* Ti₂MnIn [Cmmm, #65]: DFT (r2SCAN) mean atomic volume 15.9 Å^3/atom